DFT results

Ag3VO4 in C2/c / r2SCAN+rVV10 / density ρ: 6.45 g/cc / energy relative to competing phases: -39 meV/atom / E_coh per atom: 4.49 eV atom⁻¹
MoTeF10 in P21 / HSE06 / calculated minimum vertical gap between the valence and conduction bands: 3.42 eV
C1 Hf2 in P42/mnm / r2SCAN / magnetization M: 0.00 μ_B/atom
Ag1 As1 Na4 Se1(101) slab in Imma / r2SCAN / surface energy: 0.41 J/m2